tetragonal PtSeO4 (space group P42/m) | r²SCAN | rigidity modulus: 16 GPa | tensile modulus: 41 GPa
Zn3MnFe8O16 (space group R3m), temperature: 300 | Boltzmann equation in r2SCAN+U (remark: without scattering by spins) | orientation-averaged phonon thermal conductivity at room temperature from r²SCAN+U Boltzmann transport calculations: 17.92 W m-1 K-1
HgGaSbTe (space group R3m) | Boltzmann equation in r2SCAN+rVV10 (remark: without scattering by electrons) | κL anisotropy (max/min) at room temperature from the r²SCAN phonon BTE: 1.80 | lattice contribution to the thermal conductivity along the least conducting axis at room temperature, calculated by solving the BTE with the r²SCAN functional: 1.23 W m-1 K-1 | average lattice thermal conductivity at room temperature from the Boltzmann transport equation with r2SCAN: 1.88 W m-1 K-1 | average lattice thermal conductivity at room temperature for a grain size of 50 nm (r2SCAN+rVV10): 1.3 W m-1 K-1
LaCuOTe (space group P4/nmm) | r²SCAN | net magnetic moment μ: 0.00 μB per atom
triclinic Fe3Ga2(PO4)4 (space group P-1), temperature: 300 | Boltzmann equation in r2SCAN+U (remark: without scattering by spins) | average lattice thermal conductivity at room temperature (r2SCAN+U): 2.56 W m-1 K-1 | lowest directional κL at room temperature (r2SCAN+U, phonon BTE): 2.16 W m-1 K-1 | κ_lat anisotropy ratio (max/min) at room temperature from BTE calculations using r2SCAN with a Hubbard U correction: 1.49
monoclinic K2BeO2 (space group P21/c) | r2SCAN, averaged at 300 K, over all directions | avg. mh*: 6.12 m_0
cubic ordered Hg0.75Zn0.25S (space group P-43m) | HSE06 | calculated direct band gap: 1.04 eV
orthorhombic RbBiZnTe3 (space group Cmcm), (130) surface plane | r²SCAN | E_surf: 0.21 J/m2
monoclinic LiGd2RuO6 (space group P21/c) | r²SCAN | largest site-resolved magnetic moment: 6.86 Bohr magnetons | magnetization: 0.00 T | energy change from FM to the most stable non-FM ordering: -13 meV per magnetic atom
hexagonal HgAs2 (space group P63/mmc) | HSE06 | calculated band gap Eg: 0.00 eV
cubic Cu6SnO8 (space group Fm-3m) | r2SCAN+U | density ρ: 5.41 g/cm3 | formation energy ΔEcp relative to the most competing phases: 57 meV atom⁻¹
tetragonal BaHfN2 (space group P4/nmm) | strained cells' stresses (r2SCAN) | longitudinal (P-wave) modulus fed into AMSET: 172 GPa